First-principles data

Be1 Ge1 Li2 Se4 (I4̄, #82) by TASK -> TASK-calculated energy separation between the lowest direct gap and the fundamental gap 0.47 eV
Ca1 Sn1 Sr1 (Pnma, #62) by HSE06 -> computed band gap 0.67 eV
Co1 Nd3 P2 (Pnma, #62) by r2SCAN -> compression modulus 81 GPa
Mn1 Sn1 Te4 Tl2 (I4̄2m, #121) by HSE06 -> computed minimum direct energy gap 0.95 eV, computed Eg^SOC 0.81 eV
B1 Mg1 Na1 O3 (C2/c, #15) by HSE06 -> computed minimum direct energy gap 5.66 eV
Na1 Nb1 O2 (P6₃/mmc, #194) by r2SCAN -> compression modulus 163 GPa
chalcopyrite BeGeP₂ by r2SCAN+rVV10 -> computed band gap 1.09 eV
GdCuO2 (R-3m) by r2SCAN -> elastic shear modulus 33 GPa, Young's modulus 90 GPa
Sn1 Ti4 (Imma, #74) by r2SCAN -> compression modulus 106 GPa
Sr2SiS4 (P21/m), (10-1) surface by r2SCAN -> surface energy 0.32 J m-2
Mg4VO5 (I4/mmm), start: HSE06 by G0W0 from HSE06 -> G0W0 quasiparticle band gap with an HSE06 starting point 3.46 eV, spin-conserving Eg^dir (G0W0/HSE06) 4.70 eV, CBM spin splitting ΔE_CBM (G₀W₀/HSE06) 0.00 eV, splitting between majority- and minority-spin valence band edges in HSE06-based G0W0 0.00 eV
hexagonal lithium zinc antimonide by AFQMC on cohesion (with the RPA's size correction) -> E_coh (AFQMC) 2.34 eV/atom, relative correlation contribution to the cohesive energy 55 %
Ba3Al5 (P63/mmc) by r2SCAN -> ΔEf -0.29 eV/atom
N6 O1 P4 (Pnnm, #58) by HSE06 -> computed band gap 6.04 eV
h-YMO (P6₃cm, #185) by PBEsol -> computed minimum direct energy gap 0.57 eV; vs experimental value: optical gap = 1.28 eV (hexagonal, single crystal, 298 K, absorption edge)
MnNbOF₅·4H₂O (P2₁, #4) by r2SCAN+rVV10 -> computed band gap 1.62 eV